Calculated properties

Calculations on AlMe3 adsorbed on Si(111), with one CH3 on each top Si atom (intact molecule, surface coverage 0.87 nm^-2) with CCSD(T)-corrected RPA+rSE//r2SCAN+rVV10 (remark: not checked against measurements; counts from the monomer, though the vapour can be largely dimers) yield an adsorption energy, defined as E(adsorbate/surface) − E(surface) − E(free adsorbate) of -0.40 eV.